Computed values

DFT-r2SCAN predicts that Pd₆Au₅Ge (Immm) has a hyperbolic window width ΔE of 0.00 eV, a CIE 1976 a,b chroma of 6, a lightness index L* of 81, an a* (+ red, − green) of 1, a b* of 6 and a lowest of the three principal plasma energies of 4.82 eV.
DFT-r2SCAN predicts that Heusler Pd₂MnSb has a hyperbolic window width ΔE of 0.00 eV, a CIE 1976 a,b chroma of 5.4, a lightness index L* of 74, an a* (+ red, − green) of -5, a b* of 1 and a lowest of the three principal plasma energies of 5.24 eV.
DFT-r2SCAN gives In₂Ta₃S₆ (R32) a hyperbolic window width ΔE of 0.36 eV, a CIE 1976 a,b chroma of 13, a lightness index L* of 62.2, an a* (+ red, − green) of 7, a b* of -11 and a lowest of the three principal plasma energies of 0.54 eV.
DFT-r2SCAN predicts that Pr₄SnTe₃ (I4/mmm) has a hyperbolic window width ΔE of 0.00 eV, a CIE 1976 a,b chroma of 5, a lightness index L* of 64, an a* (+ red, − green) of -3, a b* of 4 and a lowest of the three principal plasma energies of 3.46 eV.
DFT-r2SCAN predicts that Ti₄GaC₃ MAX phase has a hyperbolic window width ΔE of 0.00 eV, a CIE 1976 a,b chroma of 5, a lightness index L* of 76.6, an a* (+ red, − green) of 2, a b* of 5 and a lowest of the three principal plasma energies of 1.63 eV.
r²SCAN+rVV10 predicts that Sc₂BiTe (Pbcm) has a hyperbolic window width ΔE of 0.00 eV, a CIE 1976 a,b chroma of 4, a lightness index L* of 69, an a* (+ red, − green) of -3, a b* of 3 and a lowest of the three principal plasma energies of 2.61 eV.
DFT-r2SCAN predicts that Sb₃Te₂ (R3̄m) has a hyperbolic window width ΔE of 0.00 eV, a CIE 1976 a,b chroma of 2, a lightness index L* of 90, an a* (+ red, − green) of -1, a b* of -1 and a lowest of the three principal plasma energies of 4.95 eV.
DFT-r2SCAN predicts that kappa-phase Hf₉W₄Co has a hyperbolic window width ΔE of 0.00 eV, a CIE 1976 a,b chroma of 1, a lightness index L* of 78.7, an a* (+ red, − green) of 1, a b* of 1 and a lowest of the three principal plasma energies of 1.61 eV.
DFT-r2SCAN gives NiUSe3 (Pnma) a hyperbolic window width ΔE of 0.00 eV, a CIE 1976 a,b chroma of 8, a lightness index L* of 67.2, an a* (+ red, − green) of 0.00, a b* of 8 and an α_sol (flat surface) of 60 %.
DFT-r2SCAN gives Zr₅Ga₄ (P6₃/mcm) a hyperbolic window width ΔE of 0.00 eV, a CIE 1976 a,b chroma of 7, a lightness index L* of 76, an a* (+ red, − green) of 4, a b* of 6 and a lowest of the three principal plasma energies of 1.76 eV.
r²SCAN+rVV10 predicts that GeNbTe₆ (C2/m) has a hyperbolic window width ΔE of 0.00 eV, a CIE 1976 a,b chroma of 3, a lightness index L* of 73.7, an a* (+ red, − green) of 0.00, a b* of 3 and a lowest of the three principal plasma energies of 1.05 eV.
DFT-r2SCAN predicts that Ti₃MoNi (R3m) has a hyperbolic window width ΔE of 0.00 eV, a CIE 1976 a,b chroma of 2, a lightness index L* of 82, an a* (+ red, − green) of 2, a b* of 2 and a lowest of the three principal plasma energies of 2.23 eV.